Simulation summary

Q: What does ωB97M-V/SMD//B3LYP-D4 give for the TS1 structure for attack of H3PO4 on Si(NH2)3-NHBH2 (a molecular model of SiBN) leading to Si–N cleavage in water (3 further explicit waters, etchant at 1 mol/L, associative path; at this point: Si-O forms and H transfer)?
A: The Wiberg bond index (WBI) for the Si-N bond to the departing group is 0.75, the IAO partial charge of the central Si is 1.77 e, the leaving N atom charge (IAO) is -0.95 e and the Si-O WBO (bond being formed) is 0.15.

Q: What does r2SCAN with a full core hole give for an O atom (neighbours Zn at 2.07 Å (which has 4 O), In at 2.13 Å (5 O), In at 2.14 Å (5 O), In at 2.14 Å (5 O); 2.26 Å from the defect) at an O vacancy (charge +2; the missing O was bonded to 4 In; nearest metals In at 2.3 Å, In at 2.3 Å, In at 2.3 Å, In at 2.5 Å and In at 3.3 Å) in amorphous In-Zn oxide (In:Zn = 1:1) (1 eV broadening, energy scale calibrated to ZnO's measured peak) (remark: not checked against measurements; a learned potential made the glass; the structure isn't a minimum in HSE06; includes a lasting rearrangement of the glass)?
A: The cross section at the 1st of 2 maxima in the O K-edge NEXAFS spectrum is 1.06 Mb and the oxygen K-edge photoabsorption cross section at peak 2 of 2 is 0.71 Mb.

Q: What does r2SCAN+rVV10 give for the band of the O-H stretch of weakly hydrogen-bonded OH bonded to Si (one mode per cell) at the reacting site before the step O-H* + Si(nPr)Cl3 → O-Si(nPr)Cl2* + HCl on α-cristobalite SiO2(101) with 4.9 single silanols per nm² (1.6 nm² cell)?
A: The average bond length for the stretching mode is 0.968 Å, the longitudinal Cartesian force constant between the bonded atoms is 47.1 eV/Å² and the H···O H-bond distance is 2.30 Å.

Q: What does RPBE ΔSCF on r2SCAN+rVV10 geometries give for a surface Ni atom (bonded to H, 6 Al and 4 Ni; 0.2 Å below the adsorbate-free surface's top heavy atom; one of 2 alike) beside reacted HBr (split into Br (on Al and Ni) and H (on Ni)) on clean NiAl(110) slab (coverage 1.08 per nm²) (remark: its lab check passed, but had no case like this; other products may be lower)?
A: The Ni 2p3/2 core-electron binding energy (CEBE) from E_F on a scale anchored to one measured line is 852.77 eV and the Ni 2p3/2 chemical shift referenced to the substrate's own Ni 2p3/2 line is -0.11 eV.

Task: estimate the r2SCAN+rVV10 result for a shorted capacitor of polar (Pca21) Hf0.5Zr0.5O2 (001) between Mo(110) electrodes (8 cation planes thick, ordered alloy, bcc Mo strained to fit the film, abrupt single-domain model, polarization counted from cubic fluorite, with 1/6 O removed for each outermost cation at its top interface, polarized toward the top interface, at the interface that the polarization points away from) (remark: not checked against measurements).
Answer: interfacial O–Mo contact density (O in the film, Mo in the electrode) 18.9 per nm², minimum O(film)–Mo(electrode) interatomic distance d_min 2.07 Å, mean interfacial bond length between film O and electrode Mo 2.18 Å, interfacial Zr–Mo contact density (Zr in the film, Mo in the electrode) 13.9 per nm², minimum Zr(film)–Mo(electrode) interatomic distance d_min 2.94 Å and mean interfacial bond length between film Zr and electrode Mo 3.41 Å

Q: What does a collision-limit estimate on PBE0-D3(BJ) give for the gas-phase reaction Pt(CO)3(SMe2) → Pt(CO)3 + Me2S (remark: not checked against measurements)?
A: The upper bound on log10(k∞/s⁻¹) at 200 °C is 12.6.

Task: estimate the RPBE//r2SCAN+rVV10 result for the reaction triazole → C2H3N3* (with its ring open; triazole = 1,2,4-triazole) on bare Ru(0001) (1.01 nm² cell) (remark: not checked against measurements).
Answer: energy change from isolated reactants to adsorbed products, surface annealed -1.58 eV

Q: What does rev-vdW-DF2 on r2SCAN+rVV10 geometries give for single Zr atom on freestanding 1H-MoSe2 monolayer with an Se divacancy formed by removing the top and bottom Se atoms of one column (remark: the same calculation in r2SCAN+rVV10 missed its lab check)?
A: The adsorption energy at the most stable site, relative to the isolated atom (positive = bound) is 6.31 eV, the penetration transition-state energy vs. free atom is -4.01 eV, the relative energy of the deepest site (zero: adatom on pristine sheet) is -3.73 eV and the saddle-point energy for permeation through the sheet, relative to an adatom on the pristine sheet is -1.43 eV.

Q: What does ωB97M-V//PBE0-D3(BJ) give for the gas-phase reaction RuOF3 → RuF3 + O (remark: not checked against measurements)?
A: The ΔH_rxn at 298 K is 366.7 kJ/mol.

Q: What does HSE06 on r2SCAN geometries give for an O atom (neighbours Ga at 1.78 Å (which has 3 O), Zn at 2.08 Å (4 O), In at 2.15 Å (5 O); 3.0 Å from the defect) at an O vacancy (charge +1; the missing O was bonded to 2 In, 1 Ga and 1 Zn; nearest metals In at 2.4 Å, In at 2.4 Å, Zn at 2.5 Å, Ga at 2.7 Å and Ga at 3.2 Å) in amorphous multicomponent oxide with In, Ga and Zn cations in a mole ratio of 2:1:3 (remark: not checked against measurements; a learned potential made the glass; it may ionize in a larger cell; this form is never the stable one in HSE06)?
A: The isotropic ¹⁷O hyperfine constant a_iso is -39.7 MHz, the principal value of A(¹⁷O) with the smallest magnitude is -27.6 MHz, the intermediate-magnitude principal value of the ¹⁷O hyperfine tensor is -27.9 MHz and the ¹⁷O hyperfine tensor eigenvalue of greatest magnitude is -63.7 MHz.

Q: What does a mean-field microkinetic model on RPBE//rev-vdW-DF2 (worse than guessing on published processes) give for thermally activated (plasma-free) ALD of Al3Ta on Al3Ta(110) with Al termination, exposures in the order TaBr5, AlCl3, H2 (doses: 10 Pa for 2 s then 100 Pa for 10 s then 100 Pa for 10 s, with 5 s purges) (remark: this model missed its lab check; saturation is unsure, as dense layers rebuild the surface; no growth of Al3Ta; that may be false, as this functional puts deposition too far uphill)?
A: The net per-cycle Al growth at 200 °C is 0.00 atoms/nm², the net per-cycle Ta growth at 200 °C is 0.00 atoms/nm², the net per-cycle Al growth at 300 °C is 0.00 atoms/nm² and the net per-cycle Ta growth at 300 °C is 0.00 atoms/nm².

Task: estimate the one-shot HSE06 on r2SCAN+rVV10 orbitals and geometries result for an isolated slab with 2 metal-atom layers built from bulk P21/c Hf0.5Zr0.5O2 in the (111) orientation (Hf and Zr in alternate planes, bare) (remark: not checked against measurements).
Answer: γ_surf (mean of both faces) 1.3 J m⁻² and energy above the bulk monoclinic (P21/c) polymorph 971.4 meV per cation

Q: What does HSE06 ΔSCF on r2SCAN geometries give for the phosphorus–hydrogen complex (P_Ge–H_i) in diamond-cubic Ge [Fd-3m, no. 227] (at the measured lattice, charge 0, atom: P with 3 Ge at 2.38 Å, part of the defect) (remark: such values missed their lab check, which had only other elements; one k-point can split like atoms by about 0.3 eV)?
A: The P 2p core-level binding energy shift relative to substitutional P on the Ge site in charge state +1 is -1.04 eV.

Task: estimate the RPBE//rev-vdW-DF2 result for NHNH* → NHN* + H* on Mo(111).
Answer: E_a from the adsorbed reactant 0.87 eV and apparent activation barrier, referenced to the gas-phase reactant -1.35 eV

Task: estimate the PBEsol result for layered hexagonal (held flat) AlN with Ca on 25% of the cation sites and Ti on 25% of the cation sites (stress-free, one quasi-random Al24Ca12Ti12N48 cell) (remark: not checked against measurements).
Answer: relative energy (wurtzite phase = 0) 98.0 meV per formula unit

Q: What does ωB97M-V/SMD//B3LYP-D4 give for the aqueous-phase attack of the OH⁻ ion that cleaves the Si–N bond of Si(NH2)2F-NHSiH3 (a cluster representing silicon nitride) (3 further explicit waters, etchant at 1 mol/L, associative path) (remark: this method missed its lab check)?
A: The Gibbs free energy of the reactant complex relative to the separated reactants at 25 °C is 30.7 kJ/mol, the first transition-state free energy referenced to the reactants at infinite separation (silicon–oxygen bond formation, 25 °C) is 51.5 kJ/mol, the relative free energy ΔG of the adduct IM1 at 25 °C (separated reactants taken as zero) is -5.4 kJ/mol, the G_rel of the 2nd TS (H transfer, 25 °C, reference: reactants at infinite separation) is 31.1 kJ/mol, the second-intermediate free energy referenced to the free reactants (adduct, 25 °C) is 25.2 kJ/mol and the Gibbs free energy of TS3 (Si-N bond cleavage and H transfer) relative to the separated reactants at 25 °C is 25.6 kJ/mol.

Q: What does RPBE//r2SCAN+rVV10 give for Si0.5Ge0.5(100)(2×1) with one H on each dimer atom and 3.3 HCl per nm² adsorbed onto it (1.23 nm² cell) (remark: a rebuilt layer, which a real surface needn't reach; one random arrangement of the alloy; r2SCAN+rVV10 missed its lab check on level shifts)?
A: The shift of the vacuum level from the unmodified surface, relative to the potential deep in the slab is 0.44 eV.

Task: estimate the r2SCAN result for an O atom (bonded to 1 In and 2 Ga; 2.99 Å from the defect) at an O vacancy holding one H (charge -1; as H on metal; the missing O was bonded to 1 In, 1 Ga and 1 Zn; nearest metals In at 2.0 Å, Zn at 2.0 Å, Ga at 2.0 Å, Ga at 3.0 Å and Zn at 3.7 Å) in low-density amorphous InGaZnO4 (4.75 g/cm³) (remark: not checked against measurements; a learned potential made the glass; it may ionize in a larger cell; metals trap two of the electrons, and in HSE06 such forms are almost never as stable as charge +1; without the cell's charged background, about 0.2 eV higher per unit of positive charge; with the core hole its sign may differ).
Answer: O 1s binding energy shift in the initial-state approximation, relative to the O mean in the pristine film 0.03 eV and initial-state O 1s core-level binding energy shift relative to the same atom in the defect-free structure -0.07 eV

Task: estimate the PBEsol on rescaled r2SCAN geometries result for a free-standing (110) slab, 1.06 nm thick, of AlIr [Pm-3m, no. 221] (5 atomic layers, with 7.9 N atoms/nm² adsorbed in an ordered layer on the top face, 300 K, current along [001]) (remark: not checked against measurements).
Answer: width-normalized ballistic conductance at ΔE_F = -0.2 eV 11.1 G₀/nm, width-normalized ballistic conductance at ΔE_F = -0.1 eV 10.4 G₀/nm, width-normalized ballistic conductance at ΔE_F = +0.1 eV 8.62 G₀/nm and width-normalized ballistic conductance at ΔE_F = +0.2 eV 8.54 G₀/nm

Task: estimate the transition-state theory on optB88-vdW//r2SCAN+rVV10 result for the reaction [C6H6N]* + Ru(PhEt)(Et-chd) → [C6H6N]Ru(PhEt)* + Et-chd (Ru(PhEt)(Et-chd) = (1-ethyl-1,4-cyclohexadiene)(ethylbenzene)ruthenium) at a full inhibitor layer of aniline (bound by aniline → C6H6N* + ½ H2; 4.5 per nm²), less one molecule per cell, on bare TiN(100) (1.78 nm² cell, gas at 10 Pa) (remark: not checked against measurements; from a constrained structure, not a true saddle; with estimated vibrations).
Answer: log10 of the rate constant of the reverse reaction in s⁻¹ at 250 °C 2.8 and log10 of the reaction probability per surface collision at 250 °C -18.8

Task: estimate the CCSD(T)//ωB97X-D3(BJ) result for the gas-phase dissociative electron attachment e⁻ + BeMe → Be + CH3⁻ (remark: not checked against measurements).
Answer: thermodynamic threshold (T = 0 K) 2.01 eV

Q: What does PBE0-D3(BJ)/SMD//B3LYP-D4 give for the aqueous etching reaction in which HF acts with ethanoic acid to split the Si–N bond of Si(NH2)3-NHSiH3 (a model cluster for Si3N4) (3 further explicit waters, etchant at 1 mol/L, its parts already together, associative path) (remark: this method missed its lab check; probably overstates the barrier, as another protonated group would leave first; ωB97M-V's Si-N barriers are far below those from measured etch rates)?
A: The Gibbs energy of activation at 25 °C taken as the largest increase from the reactants or any preceding minimum is 31.3 kJ/mol and the log10 k (Eyring, per bond, k in s⁻¹, 25 °C, 1 M preassociated etchant) is 7.3.

Q: What does r2SCAN give for monoclinic Ga2O3 (β phase, C2/m) with a substitutional Ta density of 6.3×10²⁰/cm³ (1.67% of the Ga lattice sites) (periodic array of neutral dopants, site beside 6 O, at the undoped r2SCAN lattice, no spin-orbit coupling) (remark: the same calculation in HSE06 missed its lab check)?
A: The calculated ΔE_g on doping (host-like band edges) is 0.031 eV.

Task: estimate the scalar-relativistic Hartree-Fock result for a two-atom system of uncharged N and Mg in free space (lowest electronic state found, head-on collision, by centre-of-mass energy) (remark: not checked against measurements).
Answer: classical turning point at 1000 eV 0.289 Å and classical turning point at 3000 eV 0.1603 Å